First-principles data

LaAu7Zn5 (space group C2), neutral oxygen interstitial defect, 26 atoms/cell by HSE06 hybrid DFT => density of states within about 0.4 eV of the Fermi level 0.271 states/eV per atom
Zr2Ru3In (space group P4/mmm), neutral carbon interstitial defect, 24 atoms/cell by r2SCAN+D3(BJ)-ATM => density of states within about 0.4 eV of the Fermi level 0.344 states/eV per atom
covellite copper monosulfide (space group P63/mmc) by HSE06 hybrid DFT => density of states within about 0.4 eV of the Fermi level 0.242 states/eV per atom
Co4Pt5Cu (space group P4/mmm), Fe substituting for Co (site 2 of 2), 12.5% Fe by DFT (PBEsol) => density of states within about 0.4 eV of the Fermi level 1.007 states/eV per atom, spin polarisation near the Fermi level -44.99 %, net spin moment of the cell 19.18 μB, largest spin moment on one atom 2.995 μB
Sr2Pt3PdAl4 (space group P-4m2), neutral Al-on-Pt antisite (4-fold site), 30-atom cell by DFT-LDA => density of states within about 0.4 eV of the Fermi level 0.500 states/eV per atom
Mg2Rh2Si (space group P4/mbm), neutral carbon interstitial defect, 40 atoms/cell by MS2 => density of states within about 0.4 eV of the Fermi level 0.301 states/eV per atom
TaSe2 (space group P-6m2), Pd substituting for Ta (site 1 of 3), 1 in 16 by TM (remark: doubtful: the cells may differ in a second way, such as a distortion that only some of them made, so their differences needn't come from the stated change) => density of states within about 0.4 eV of the Fermi level 0.540 states/eV per atom
Ag3Cu2 (space group R-3m), Zn substituting for Cu (next to 3 Ag and 9 Cu), 1 in 16 by BEEF-vdW => density of states within about 0.4 eV of the Fermi level 0.291 states/eV per atom
NiSnSb (space group R-3m), bismuth replacing antimony, 1-in-8 replacement by optB88-vdW => density of states within about 0.4 eV of the Fermi level 0.512 states/eV per atom
La4As2SbBi (space group P2/m), strontium replacing lanthanum (next to 3 As, 2 Bi and 1 Sb), 1-in-16 replacement by r2SCAN meta-GGA => density of states within about 0.4 eV of the Fermi level 0.317 states/eV per atom
D022 VPt3 by r2SCAN+D3(BJ) => density of states within about 0.4 eV of the Fermi level 0.849 states/eV per atom, spin polarisation near the Fermi level 35.92 %, largest spin moment on one atom 1.317 μB; vs experiment: VPt3 (phase not stated): ordered moment 1 μB (for V, 1.7 K, atomically ordered)
Y3Zn9Al2 (space group C2/m) by WC => density of states within about 0.4 eV of the Fermi level 0.462 states/eV per atom